First-principles data

When CuSiO3 in Pmma is calculated with r2SCAN+U, the mass per unit volume is 3.67 g/cm³ and the decomposition energy ΔEd (compound minus competing phases) is 50 meV/atom.
We ran r2SCAN+U on orthorhombic chromium molybdenum oxide CrMoO4 in Cmmm, #65 and found that its mass per unit volume is 5.54 g/cm³ and its decomposition energy ΔEd (compound minus competing phases) is -13 meV/atom.
When monoclinic vanadyl arsenate in C2, #5 is calculated with r2SCAN meta-GGA, the mass per unit volume is 2.54 g/cm³ and the atomization energy per atom is 4.65 eV per atom.
We ran r2SCAN+U on monoclinic copper nickel platinum oxide CuNi2PtO5 in C2/m, #12 and found that its mass per unit volume is 8.02 g/cm³, its decomposition energy ΔEd (compound minus competing phases) is 70 meV/atom and its density of states at the Fermi level is 0.19 per eV per atom.
When Ba2Y2S5 in P-1 is calculated with r2SCAN meta-GGA, the mass per unit volume is 3.86 g/cm³, the decomposition energy ΔEd (compound minus competing phases) is 114 meV/atom and the atomization energy per atom is 5.37 eV per atom.
We ran r2SCAN meta-GGA on Cu2PtRuO5 in P1 and found that its mass per unit volume is 7.99 g/cm³, its decomposition energy ΔEd (compound minus competing phases) is 166 meV/atom, its atomization energy per atom is 4.48 eV per atom and its density of states at the Fermi level is 0.29 per eV per atom.
When monoclinic scandium rhodium telluride ScRhTe3 in Cm, #8 (spin-restricted) is calculated with r2SCAN+rVV10, the mass per unit volume is 6.85 g/cm³, the atomization energy per atom is 4.42 eV per atom and the density of states at the Fermi level is 0.364 per eV per atom.
When Co2Zn3Sb4 in C2/m is calculated with r2SCAN+rVV10, the mass per unit volume is 7.31 g/cm³, the decomposition energy ΔEd (compound minus competing phases) is 204 meV/atom, the atomization energy per atom is 2.83 eV per atom and the density of states at the Fermi level is 0.24 per eV per atom.